First-principles data

cubic NbNi2Sn (Fm-3m); PET-OMat-S (machine-learned potential); energy of formation: -0.21 eV/atom
orthorhombic NbMo2Si6 (C222); r2SCAN+D3(BJ); density of states within about 0.4 eV of the Fermi level: 0.252 states/eV per atom
tetragonal Lu5ScRu4Al2 (I4/mmm); PET-OMAD-S (machine-learned potential); volume: 18.7 Å³/atom
orthorhombic LiO3 (Imm2), (010) surface, 5.0 Å film; HISS; density of states within about 0.2 eV of the Fermi level: 0.129 states/eV per atom
rhombohedral CdCN2 (R-3m), (11-20) surface, 15.9 Å film; r2SCAN; electron affinity: 2.53 eV
orthorhombic Hf3TiN4 (Cmmm), Zr incorporated on the Hf sublattice (site 2 of 2), 16.7% Zr; PBEsol; density of states within about 0.4 eV of the Fermi level: 0.342 states/eV per atom
orthorhombic LaPdIn2 (Cmcm), (001) surface, 7.5 Å film; r2SCAN; mean distance to the nearest neighbour: 2.869 Å; distance between the film's outermost nuclei: 6.356 Å; shortest distance between two atoms: 2.790 Å
tetragonal Zn2SeTe (I-42d), (110) surface, 10.4 Å film; PBEsol; electron affinity: 3.67 eV
tetragonal Nb3B2 (P4/mbm), Lu incorporated on the Nb sublattice (6-fold site), 16.7% Lu; optB88-vdW; density of states within about 0.4 eV of the Fermi level: 0.498 states/eV per atom
tetragonal MgAuCu2 (I4/mmm), (100) surface, 3.9 Å film; r2SCAN+SOC; work function: 4.03 eV
TaNbMoS5Se (P1); r2SCAN+D3(BJ); energy of formation: -1.15 eV/atom
BSi2P (I-42d), Sn substituting for P, 1 in 16; LDA; calculated gap between filled and empty levels: 0.000 eV
In2NP (P3m1), neutral In vacancy (site 4 of 6), 36-atom cell; r2SCAN (remark: doubtful: the moment doesn't fit the electron count, so bands are partly filled on this k-mesh); net spin moment of the cell: 1.874 μB; largest spin moment on one atom: 0.614 μB
RuCo2Ni2Al5 (Cm); PBEsol (remark: doubtful: it relaxed to a cell whose proportions differ from the given one's by over 8%; without LO-TO splitting); top optical phonon: 364 cm-1
tetragonal Zr8Bi (I4/mmm), neutral Bi interstitial, 27-atom cell, Zr-rich; PET-MAD-S 1.6 (machine-learned potential); defect formation energy: 4.16 eV
tetragonal ScHf4Rh5 (P4/mmm); OFR2 (remark: doubtful: it includes the strain energy of another functional's geometry); energy of formation: -0.88 eV/atom